Calculated properties

SG4 predicts that TaTiSi2 (Amm2, No. 38) has a volume of 14.7 Å³ per atom. PET-OMAD-S (machine-learned potential) gives Sb3AlAs4 (P3m1, No. 156) a volume of 31.8 Å³ per atom. PBEsol predicts that RbLi2Sb (R3m, No. 160) has a calculated band gap of 0.29 eV. r2SCAN predicts that AgBiOTe (P4/nmm, No. 129) (+1.5% shear, axes [001] and [110]) has an energy relative to the unstrained cell of 0.312 meV/atom. r2SCAN predicts that WNiB (Cmcm, No. 63) has an electron-phonon coupling constant λ of 0.360 and an electrons' mean free path at 300 K of 7.103 nm. r2SCAN+D3(BJ) predicts that Mo3S2SeTe3 (Cm) (at 6 GPa) has a lowest optical phonon at the zone centre (negative if imaginary) of 85.49 cm⁻¹. HSE06 predicts that Ca2SbI (R-3m) has a calculated band gap of 1.87 eV. r2SCAN predicts that AgAuAl2O4 (P-6m2) (+3% uniaxial strain along [0001]) has a lowest optical phonon at the zone centre (negative if imaginary) of 57.77 cm⁻¹, a mean lattice thermal conductivity at 300 K of 30.03 W/(m K), a lattice thermal conductivity across the c axis at 300 K of 35.47 W/(m K), a lattice thermal conductivity along the c axis at 300 K of 19.13 W/(m K) and a mean lattice thermal conductivity at 300 K with a single isotope of each element of 30.23 W/(m K).